DFT results

| Crystal | Space group | Theory | Calculated bandgap energy [eV] |
|---|---|---|---|
| ZrNiSi2 | Pmn21 | optB86b-vdW | 0.00 |